Simulation summary

When the etch step (*O)SiF3 + HF(g) + HF(g) → *OH + HF(g) + SiF4(g) (HF breaking the last Si-O back bond, with a second HF as the proton's relay; once the site has reacted with 2 HF) on SiO2 (amorphous, free surface OH: 1.4 nm⁻²) (initial d(Si-F) = 1.56, 1.57, 1.58 Å and d(Si-O) = 1.59 Å at the reacting Si, 1.59 Å bond broken, cell area 1.45 nm²) is calculated with HSE06-D3(BJ)//r2SCAN+rVV10 (remark: one patch of a glass that a learned potential made; one site of one small amorphous model; the surface is metastable, as it has a lower form), the calculated initial thin-slab band gap including surface states is 6.79 eV, the pre-reaction highest occupied energy level of the slab with respect to vacuum is -8.91 eV, the LUMO level of the slab before the etch step (E_vac = 0) is -2.13 eV, the calculated thin-slab band gap including surface states after the reaction step and removal of any gaseous product is 6.78 eV, the E_HOMO of the reacted slab (E_vac = 0, any gas product removed) is -8.41 eV and the lowest unoccupied orbital energy ε_LUMO of the slab relative to E_vac (post-step, any volatile product removed) is -1.63 eV.